## 3C-SiC [F-43m], Ge on Si's site, neutral
PBEsol results
direction-independent on-site spring constant k of germanium: 24.0 eV/Å²